Computed values

Crystal & Symmetry & measured & Theory & Result \\
\hline
lutetium orthotantalate (LuTaO$_4$) & P-4m2 & LuTaO4 (phase not stated): density = 9.75 g/cm³ & PBE & theoretical density 10.30 g/cc; mean nearest-neighbor separation 2.077 Å; unit cell dimension a 3.564 Å; lattice parameter c 5.327 Å; average nearest-neighbor distance at the 4-coordinate Lu site 2.137 Å \\
RbKZn2F6 & P4/mmm & - & PBEsol & theoretical density 4.519 g/cc; mean nearest-neighbor separation 2.202 Å; unit cell dimension a 4.079 Å; lattice parameter c 8.156 Å; average nearest-neighbor distance at the 6-coordinate Zn site 2.039 Å \\
bcc elemental rubidium & - & density = 1.53 g/cm³ (cubic), a = 5.63 Å (bcc) & PBE & theoretical density 1.558 g/cc; mean nearest-neighbor separation 4.909 Å; unit cell dimension a 5.668 Å; average nearest-neighbor distance at the 8-coordinate Rb site 4.909 Å \\
AlB$_7$P$_8$ & Pmm2 & - & r2SCAN+D3(BJ) & theoretical density 2.154 g/cc; mean nearest-neighbor separation 1.868 Å; unit cell dimension a 3.252 Å; b lattice parameter 7.228 Å; lattice parameter c 11.49 Å; avg. 1NN shell distance (P site) 1.865 Å \\